First-principles data

Compound & Space group & System & Theory & Remark & Result \\
\hline
tetragonal TiAlN$_2$ & I4$_1$/amd & $\mathrm{Ga_{i}}$ center, atomically ordered alloy & optB86b-vdW on r2SCAN geometries & not checked against measurements; a lower, disordered structure isn't counted & dissolution energy of Ga, referenced to bulk Ga 10.67 eV \\
Nb & Im-3m & Sc on Nb's site & optB86b-vdW on r2SCAN geometries & not checked against measurements & dissolution energy of Sc, referenced to bulk Sc 0.56 eV \\
HfB2 & P6/mmm & Sc on Hf's site & r²SCAN & not checked against measurements; may not be converged with the cell's size & heat of solution of scandium (references: bulk Sc and bulk Hf) -0.11 eV \\
orthorhombic NiSi & Pnma & $\mathrm{K_{Si}}$ center & r²SCAN & not checked against measurements & heat of solution of potassium (references: bulk K and bulk Si) 4.63 eV \\